Simulation summary

[PET-MAD-S 1.6 (machine-learned potential)] Ba2Pt2Al (R-3m): volume = 34.7 Å³/atom
[OFR2] Ga2AlN3 (C2221), neutral Ga_Al defect, 48-atom supercell, referenced to the pure elements (remark: doubtful: it includes the strain energy of another functional's geometry): formation energy = 1.75 eV
[r²SCAN+rVV10] Zr3SSe4Te (P3m1), I substituting for S, 1 in 4: substitution energy = 0.89 eV
[HSE06 hybrid DFT] LiBi4Nb3O14 (C2/c), neutral V_Bi defect (7-fold site), 44-atom supercell, referenced to the pure elements: formation energy = 5.60 eV
[r2SCAN meta-GGA] Sc3Cu2Zn3 (P-62m): lattice constant a = 6.719 Å, lattice constant c = 3.505 Å
[r2SCAN meta-GGA] LiScPb2O6 (R3): lattice constant a = 5.461 Å, lattice constant c = 14.58 Å
[HSE06 hybrid DFT] Ag2HgSiSe2Te2 (C2), neutral Se_Si defect, 32 atoms per supercell: computed widest gap near the Fermi level = 0.919 eV, computed gap between filled and empty levels = 0.919 eV
[SevenNet-l3i5 (machine-learned potential)] orthorhombic TmMnO3, (001) facet, 5.2 Å thick: surface energy = 1.01 J/m2
[r2SCAN meta-GGA] Ca6Pd5Ag (Cmmm), (010) facet, 14.9 Å thick: work function = 2.84 eV
[HSE06 hybrid DFT] Y6C2NTe3, thin film exposing the (010) face, ~11 Å thick ({11-20} of the parent hexagonal lattice), outermost Te replaced by S: density of states within about 0.2 eV of the Fermi level = 0.390 states/eV per atom
[MS-B86bl] Mg4PdAl (I422): volume = 20.0 Å³/atom
[SOGGA11] WMo3SSe7 (Pm), Sb substituting for Mo (site 1 of 3), 1 in 12 (remark: doubtful: it includes the strain energy of another functional's geometry): substitution energy = 4.55 eV